First-principles data

Formula & Case & Method & Remark & Adsorption energy before reaction (negative if bound) [eV] & Reaction energy from separated reactants to separated products [eV] & Reaction energy at the most stable site found, from separated reactants to separated products [eV] & Reaction energy to the adsorbed product state, referenced to the separated reactants, before desorption [eV] & Product desorption energy [eV] \\
\hline
hydroxylated α-cristobalite SiO2(101) with 4.9 single silanols per nm² & reaction O-Ta(NMe2)4* + NH3 → O-Ta(NH2)(NMe2)3* + HNMe2 (co-reactant's ligand exchange; following O-H* + Ta(NMe2)5 → O-Ta(NMe2)4* + HNMe2; the grafted Ta is bonded to one O of the surface), 1.63 nm² supercell & ωB97M-V//r²SCAN+rVV10 & not checked against measurements & -0.60 & 0.24 & -0.09 & -0.71 & 0.95 \\